Simulation summary

[LAK on r2SCAN geometries] amorphous phase of In-Ga-Zn-O with 2:1:1 cation stoichiometry, 36 In atoms, defect-free, quenched sample 2 (remark: such values missed their lab check, which had only other elements; a learned potential made the glass): mean absolute ¹¹⁵In quadrupolar coupling constant C_Q over all sites = 193 MHz, average absolute nuclear quadrupole coupling constant (C_Q) of ¹¹⁵In for the 16 sites with 5-fold oxygen coordination = 203 MHz, average absolute nuclear quadrupole coupling constant (C_Q) of ¹¹⁵In for the 18 sites with 6-fold oxygen coordination = 182 MHz
[HSE06 on r2SCAN geometries] amorphous In-Ga-Zn oxide (In:Ga:Zn = 1:4:1), 12 In atoms, defect-free, quenched sample 2 (remark: such values missed their lab check, which had only other elements; a learned potential made the glass): mean absolute ¹¹⁵In quadrupolar coupling constant C_Q over all sites = 221 MHz, average absolute nuclear quadrupole coupling constant (C_Q) of ¹¹⁵In for the 7 sites with 5-fold oxygen coordination = 248 MHz, average absolute nuclear quadrupole coupling constant (C_Q) of ¹¹⁵In for the 4 sites with 6-fold oxygen coordination = 177 MHz